Calculated properties

| Compound | Symmetry | System | Functional | Result |
|---|---|---|---|---|
| Rh3Te8 | R-3 | - | r2SCAN meta-GGA | a 9.258 angstrom; lattice constant c 11.12 angstrom |
| Ni4Co | C2/m | - | DFT (PBEsol) | a 8.121 angstrom; b-axis lattice constant 2.442 angstrom; lattice constant c 5.997 angstrom; density 9.410 g/cc; mean nearest-neighbor separation 2.439 angstrom; lattice angle β of the conventional cell 119.3 degrees |
| Li2O | Fm-3m | Fe substituting for Li, 1 in 32 | r2SCAN meta-GGA | a 4.601 angstrom; average distance from the impurity site to the 4 nearest atoms 2.100 angstrom; volume change per atom 1.845 % |
| SnRhRuY | F-43m | - | r2SCAN meta-GGA | a 6.581 angstrom; density 9.593 g/cc; mean nearest-neighbor separation 2.850 angstrom; min. internuclear distance 2.850 angstrom |
| Zr3W3C5 | Cm | Hf substituting for Zr (site 1 of 2), 16.7% Hf | r2SCAN meta-GGA | a 5.522 angstrom; b-axis lattice constant 9.527 angstrom; lattice constant c 5.548 angstrom; average distance from the impurity site to the 5 nearest atoms 2.256 angstrom; volume change per atom -0.479 % |
| Co2CuGe2 | P2/c | point defect Ni_Co (11-fold site), 1 in 12 | r2SCAN meta-GGA | a 3.832 angstrom; b-axis lattice constant 6.626 angstrom; lattice constant c 4.966 angstrom; average distance from the impurity site to the 11 nearest atoms 2.491 angstrom; volume change per atom 0.204 % |
| Al5Ni4Ru | P4/m | - | r2SCAN meta-GGA | a 6.416 angstrom; lattice constant c 2.937 angstrom |
| Zn3Hg3Cd2S8 | P-4 | point defect Mg_Zn (site 1 of 2), 1 in 6 | r2SCAN meta-GGA | a 5.734 angstrom; lattice constant c 11.40 angstrom; average distance from the impurity site to the 4 nearest atoms 2.435 angstrom; volume change per atom 0.925 % |